Simulation summary

| compound | symmetry | system | method | remark | result |
|---|---|---|---|---|---|
| Ni$_{3}$PtRu$_{3}$Ge$_{4}$ | P3m1 | - | GGA-PBEsol | - | density of states within about 0.4 eV of the Fermi level 0.723 states/eV per atom |
| Fe2Ge8As3P5 | P1 | - | r²SCAN | doubtful | extinction coefficient at 589 nm 1.062 |
| GaMo$_{2}$C MAX phase | - | C-site F, substitution level 1/8 | GGA-PBEsol | - | substitution energy 1.00 eV |
| Sn$_{2}$Ge$_{5}$Si | Cm | - | GGA-PBEsol | doubtful: it relaxed to a cell whose proportions differ from the given one's by over 8% | density of states within about 0.4 eV of the Fermi level 0.075 states/eV per atom |
| Zr2CuAs4 | P-4m2 | Sn substituting for As (site 1 of 3), 1 in 16 | r²SCAN | - | density of states within about 0.4 eV of the Fermi level 0.227 states/eV per atom |
| Sn$_{7}$Fe$_{5}$ | I4mm | - | GGA-PBEsol | - | density of states within about 0.4 eV of the Fermi level 0.760 states/eV per atom; spin polarisation near the Fermi level -44.41 %; largest spin moment on one atom 1.780 μB |
| AlCuPt$_{2}$ | P4/mmm | Cu-site Sb, substitution level 1/8 | r²SCAN | - | lattice constant a 3.982 Å; lattice constant c 3.559 Å; mean distance from the doped site to its 12 nearest neighbours 2.797 Å; change in volume per atom 2.596 % |
| Al$_{3}$Pt$_{2}$Ir | I4/mmm | neutral missing Al atom (next to 4 Al, 2 Ir and 6 Pt), 24-atom host supercell, chemical potentials taken from the elemental phases | PET-OMat-S (machine-learned potential) | - | defect formation energy 1.65 eV |
| Cd$_{3}$MgTe$_{4}$ | Cm | Cd-site Ga (site 2 of 3), substitution level 1/12 | PBEsol+D3 | doubtful: the moment doesn't fit the electron count, so bands are partly filled on this k-mesh | theoretical widest gap near the Fermi level 0.559 eV; theoretical gap between filled and empty levels 0.000 eV |
| V$_{4}$Ba$_{3}$O$_{13}$ | C2/c | - | MS-B86bl | - | theoretical widest gap near the Fermi level 3.393 eV; theoretical gap between filled and empty levels 3.393 eV |
| Sc2CrF8 | C2/m | (110) surface, 5.1 Å film | PBEsol+U | - | ionization energy 6.87 eV |
| Al$_{4}$CoSc$_{2}$Ge$_{2}$ | I4/mmm | (100)-oriented surface, 4.0 Å thick film | r²SCAN | - | surface energy 1.55 J/m2 |
| SnIn$_{7}$Rh$_{2}$Ca$_{2}$ | P1 | dopants close together | HSE12s | - | density of states within about 0.4 eV of the Fermi level 0.209 states/eV per atom |
| IrCaB | C2/m | (100)-oriented surface, 7.0 Å thick film | GGA-PBEsol | - | surface energy 2.01 J/m2 |
| RbMnSe2 | I-4m2 | neutral Mn vacancy, 36-atom cell, from the pure elements | r²SCAN | - | defect formation energy 3.59 eV |
| GaScY | - | (100) thin film, film thickness ~8 Å, plane indexed on the ordered lattice, Cd replacing the outermost Ga atoms | GGA-PBEsol | - | density of states within about 0.2 eV of the Fermi level 1.488 states/eV per atom |
| NiRhTa$_{6}$ | Pm$\bar{3}$ | - | MS-B86bl | - | energy of formation -0.22 eV/atom |
| Al$_{2}$GaP$_{3}$ | P31m | (10$\bar{1}$0)-oriented surface, 5.8 Å thick film | r²SCAN | - | surface energy 0.93 J/m2 |
| BiLa$_{2}$Te | I4$_{1}$/amd | (001)-oriented surface, 9.7 Å thick film | HSE06 | - | theoretical band gap 0.00 eV |
| R-phase FeBiO$_{3}$ | - | Bi-site Nb, substitution level 1/8 | r²SCAN | - | net spin moment of the cell 2 μB; largest spin moment on one atom 3.864 μB |
| Ta$_{4}$BaO$_{6}$ | P4/mmm | Ba-site Sr, substitution level 1/4 | r²SCAN | - | lattice constant a 4.179 Å; lattice constant c 8.148 Å; mean distance from the doped site to its 12 nearest neighbours 2.866 Å; change in volume per atom -0.578 % |
| CaP4 | P21/c | (010) surface, 5.2 Å film | r2SCAN+D3(BJ)-ATM | - | electron affinity 4.60 eV |
| Al$_{6}$CuPt | P4/mmm | neutral Al on the Pt site, 32-atom host supercell, chemical potentials taken from the elemental phases | revTPSS | doubtful: it includes the strain energy of another functional's geometry | defect formation energy 1.98 eV |
| AgTlI2 | I4/mcm | neutral Li interstitial, 32-atom cell, from the pure elements | optB88-vdW | doubtful: it includes the strain energy of another functional's geometry | defect formation energy -0.39 eV |
| Hf3Zr2S6Se4 | P3m1 | Sc substituting for Zr (next to 6 S), 1 in 6 | r2SCAN+D3(BJ) | doubtful | net spin moment of the cell 0.162 μB; largest spin moment on one atom 0.018 μB |
| MnNi2S6 | C2/m | - | rVV10 | - | lowest optical phonon at the zone centre (negative if imaginary) 89.71 cm⁻¹ |
| PbHg3Se4 | I-42m | - | MACE-MPA-0 (machine-learned potential) | - | energy of formation -0.24 eV/atom |
| InGa3Te3S | P3m1 | neutral Te interstitial, 32-atom cell | PBEsol+D3 | - | theoretical widest gap near the Fermi level 0.461 eV; theoretical gap between filled and empty levels 0.461 eV |
| Pd$_{2}$P | Fm$\bar{3}$m | (111)-oriented surface, 13.0 Å thick film | r2SCAN+D3(BJ)-ATM | - | surface energy 1.05 J/m2 |
| Al$_{4}$Ni | I4/mmm | - | optB86b-vdW | - | density of states within about 0.2 eV of the Fermi level 0.334 states/eV per atom |
| AlPtLi$_{2}$ | F$\bar{4}$3m | (110)-oriented surface, 6.4 Å thick film | r2SCAN+SOC | - | work function 3.80 eV |
| SnNi$_{2}$LaP | P4/nmm | (100)-oriented surface, 4.3 Å thick film | LDA | doubtful | density of states within about 0.2 eV of the Fermi level 0.819 states/eV per atom |